With DFT-LDA, we obtain for polar orthorhombic (Pca21) HfO2 with Y on 12.5% of the cation sites and compensating vacancies on 3.12% of the O sites, with the dopants filling adjacent cation planes in turn, normal to the polar phase's c axis (stress-free, Hf28Y4O62 cell, uniform polarization reversal with the polar and spacer layers swapping roles) (remark: not checked against measurements; a more distorted form of the stress-free polar phase is lower) a polarization reversal barrier of 34.7 meV per formula unit, an E_reversed − E_initial (dopants fixed in place) of 26.0 meV per formula unit and a spontaneous polarization P_s (half the switched charge along c) of 44.5 μC/cm2.

Calculations on polar orthorhombic (Pca21) Hf0.75Zr0.25O2 with Gd on 12.5% of the cation sites and compensating vacancies on 3.12% of the O sites (stress-free, one quasi-random Hf21Zr7Gd4O62 cell, uniform polarization reversal with the polar and spacer layers swapping roles) with HSE06 on r2SCAN+rVV10 geometries (remark: not checked against measurements) yield a polarization reversal barrier of 44.9 meV per formula unit.